Heusler MnCo$_2$Sn, -1.5% biaxial strain parallel to (001) by r2SCAN → mean density of states in a window of roughly ±0.2 eV centred on E$_F$ 0.407 states/eV per atom, mean Fermi velocity ⟨v$_F$⟩ 5.048 10⁵ m/s, degree of spin polarisation around E$_F$ 25.37 %, maximum spin magnetic moment on a single atom 3.438 μ_B, energy relative to the unstrained structure 4.458 meV atom⁻¹, mean biaxial stress (tension positive) -3.628 GPa [experiment: unstrained MnCo2Sn (L2_1, Fm-3m): ordered moment = 3.6 μB (for Mn)]
ScSb$_2$InO$_6$ (space group R3) by r2SCAN (remark: doubtful) → hole effective mass (harmonic mean over directions) 2.171 m0, modulus of rigidity (Hill average) 31.18 GPa, Young's modulus E in the Hill approximation 83.48 GPa, elastic modulus C$_{11}$ 177.8 GPa, elastic modulus C$_{12}$ 101.2 GPa, elastic modulus C$_{13}$ 43.80 GPa
ZnSc2SnN4 (space group I-4) by LDA → calculated smallest direct gap 2.651 eV
Sc$_2$HfIr$_2$ (space group P$\bar{3}$m1) by r2SCAN → lowest zone-center optical phonon frequency (negative if imaginary) 122.2 1/cm
Sr6AlFeO2 (space group Fm-3m) by PBEsol → degree of spin polarisation around E$_F$ -44.75 %, modulus of rigidity (Hill average) 24.85 GPa, Young's modulus E in the Hill approximation 61.93 GPa, maximum phonon frequency at Γ (simulation cell) 300.5 1/cm, Poisson's ratio ν$_H$ in the Hill approximation 0.246, longitudinal sound velocity v$_l$ (polycrystalline) 4.263 km/s
Sr$_2$CdPSb (space group Cmc2$_1$) by r2SCAN → formation energy -1.06 eV per atom
Na4BaSr3As4 (space group P-43m) by r2SCAN → effective mass of electrons 0.21 m0
AgSn$_2$Te$_3$ (space group Immm), uniaxial strain ε = +1% along [010] by r2SCAN (remark: without LO-TO splitting) → maximum zone-center phonon frequency (no LO-TO splitting) 119 1/cm
Sc$_3$ZnAl$_2$ (space group P4/mmm), +1.5% biaxial strain parallel to (110) by r2SCAN → lattice strain perpendicular to the (110) planes -0.579 %
BaRh$_2$GeAs (space group Fmm2) by PBEsol+DMFT → largest long-lived d-shell local moment in the paramagnetic state 0.040 μ_B, maximum short-time (τ = 0) d-shell moment 1.190 μ_B, quasiparticle mass enhancement 1.054
Na$_3$LiSe$_2$ (space group P$\bar{4}$m2) by PBEsol → lowest zone-center optical phonon frequency (negative if imaginary) 80.16 1/cm, direction-averaged optical dielectric constant 4.069, mean long-wavelength refractive index 2.017, double refraction (n$_e$ − n$_o$) -0.001
HfIrAl (space group F$\bar{4}$3m) by vdW-DF2 → formation energy -0.85 eV per atom
Cs$_2$Li$_2$ThO$_4$ (space group C2/m) by r²SCAN0 → average volume per atom 17.3 A^3/atom
RbAgTl$_2$BrCl$_3$ (space group Pm) by PBEsol → calculated E$_{gap}$ 2.41 eV
ZnMg (space group R-3m) by r2SCAN → lowest zone-center optical phonon frequency (negative if imaginary) 74.91 1/cm
YZrZn$_4$ (space group F$\bar{4}$3m) by PET-MAD-S 1.6 (machine-learned potential) → longitudinal sound velocity v$_l$ (polycrystalline) 4.680 km/s, transverse acoustic velocity v$_T$ in polycrystalline form 2.732 km/s, elastic Debye temperature θ$_D$ 348.1 K
RuRhCdSn (space group F$\bar{4}$3m) by HSE06 → lowest zone-center optical phonon frequency (negative if imaginary) 170.4 1/cm
SnSi$_3$ (space group R$\bar{3}$m), in the GeSi$_3$ lattice by MACE-MPA-0 (machine-learned potential) → lowest zone-center optical phonon frequency (negative if imaginary) 37.24 1/cm
Rb$_3$TlCl$_4$ (space group I4/mmm), -1.5% biaxial strain parallel to (100) by mTASK → calculated E$_{gap}$ 6.15 eV
YInCu (space group I4mm) by PBEsol → mean density of states in a window of roughly ±0.2 eV centred on E$_F$ 0.701 states/eV per atom, mean Fermi velocity ⟨v$_F$⟩ 4.537 10⁵ m/s, modulus of rigidity (Hill average) 36.57 GPa, Young's modulus E in the Hill approximation 94.25 GPa, elastic modulus C$_{11}$ 100.6 GPa, elastic modulus C$_{12}$ 54.61 GPa
BaPdGe$_3$ (space group Fmm2) by HISS → average volume per atom 21.5 A^3/atom
B$_4$N$_2$PAs (space group P3m1) by HSE06 (remark: doubtful) → calculated smallest direct gap 0.616 eV
CaZn2Si (space group R-3m) by HSE12s → calculated E$_{gap}$ 0.00 eV
B$_5$As$_2$P$_3$ (space group R3m) by r²SCAN+D3(BJ)-ATM → calculated smallest direct gap 2.907 eV